Simulation summary

Formula & Symmetry & Case & Functional & Remark & Result \\
\hline
beta-silicon nitride & - & N-site C, on N bonded to 3 Si at 1.74 Å on average, magnetization 1 μB per cell at charge 0 and 0 μB per cell at charge -1, not the lowest-energy form at charge 0 & DD-r2SCAN + one-dimensional multiphonon theory with HSE06 coupling & from an extrapolated curve; other routes probably dominate; such values missed their lab check badly, and real capture can be far faster & σp(T = 300 K) for direct multiphonon capture of a hole at a defect of charge -1 8e-19 cm² \\
monoclinic hafnium dioxide & - & Hf-site Os, M_tot = 1 μ_B at q = -3, M_tot = 0 μ_B at q = -4, metastable state at q = -3 & HISS + one-dimensional multiphonon theory with HSE06 coupling & one charge is never the lowest (negative U); the repulsion is overstated; such values missed their lab check badly, and real capture can be far faster & direct NMP electron capture cross section, 300 K, charge state -3 7.8e-21 cm² \\
4H-silicon carbide & P63mc & Si-site Mg, Si(k) site, total magnetization 2 μ_B (q = 0) and 1 μ_B (q = -1) & r2SCAN + one-dimensional multiphonon theory with HSE06 coupling & from an extrapolated curve; such values missed their lab check badly, and real capture can be far faster & σp(T = 300 K) for direct multiphonon capture of a hole at a defect of charge -1 2.5e-14 cm² \\
wurtzite gallium(III) nitride & P63mc & Ga-site W, total magnetic moment 1 μB for q = +2 and 2 μB for q = +1 & r2SCAN + one-dimensional multiphonon theory with HSE06 coupling & other routes probably dominate; such values missed their lab check badly, and real capture can be far faster & direct NMP electron capture cross section, 300 K, charge state +2 9.1e-16 cm² \\
beta-gallia & - & O-site Te, 3-fold Ga-coordinated O site, mean distance 1.91 Å, total magnetic moment 1 μB for q = +1 and 0 μB for q = 0 & HSE06 + one-dimensional multiphonon theory & one charge is never the lowest (negative U); other routes probably dominate; depends on where the coupling is taken; such values missed their lab check badly, and real capture can be far faster & direct NMP electron capture cross section, 300 K, charge state +1 1e-17 cm²; direct NMP electron capture cross section, 150 K, charge state +1 2.9e-18 cm²; direct NMP electron capture cross section, 450 K, charge state +1 3e-17 cm²; electron capture coefficient Cn at 300 K by direct multiphonon capture, initial charge state +1 2.3e-10 cm³/s; Ea of the electron capture cross section around 300 K, defect initially in charge state +1 0.06 eV \\
diamond cubic Si & Fd-3m & interstitial Sc, net spin 1 μB at charge +2 and 2 μB at charge +1 & DD-r2SCAN + one-dimensional multiphonon theory with HSE06 coupling & the spin is unsure; from an extrapolated curve; other routes probably dominate; such values missed their lab check badly, and real capture can be far faster & σp(T = 300 K) for direct multiphonon capture of a hole at a defect of charge +1 3.1e-23 cm² \\